First-principles data

MnNi4Ge (C2/m) / r2SCAN / unit cell dimension a 8.036 Å / cell parameter along the b axis 3.474 Å / c-axis lattice parameter 5.142 Å / crystal density 8.814 g/cm3 / mean NN distance 2.496 Å / cell angle beta (conventional cell) 108.0 °
MgGa2GeO6 (C2/c) / HSE06 / unit cell dimension a 9.103 Å / cell parameter along the b axis 10.38 Å / c-axis lattice parameter 5.519 Å / crystal density 4.646 g/cm3 / mean NN distance 1.821 Å / cell angle beta (conventional cell) 114.4 °
ScNi4As2 (P42/mnm) / r2SCAN / unit cell dimension a 7.049 Å / c-axis lattice parameter 3.707 Å / crystal density 7.745 g/cm3 / mean NN distance 2.407 Å / closest atom–atom distance 2.338 Å
Ni2AgIn3 (Cmmm) / r2SCAN / unit cell dimension a 5.587 Å / cell parameter along the b axis 9.129 Å / c-axis lattice parameter 4.407 Å